Computed values

| compound | system | method | remark | EB(Cu 2p3/2) (EF = 0, calibrated to one experimental line) [eV] | Cu 2p3/2 binding energy shift relative to the substrate peak [eV] |
|---|---|---|---|---|---|
| adsorbate-free Cu(111) | surface Cu atom (bonded to 9 Cu, and to Ge of the adsorbate; level with the adsorbate-free surface's top heavy atom) beside intact adsorbed GeCl2, surface coverage 1.14 nm⁻² | PBEsol ΔSCF on r²SCAN+rVV10 geometries | its lab check passed, but had no case like this; at best metastable, as a reacted form is lower | 933.03 | 0.22 |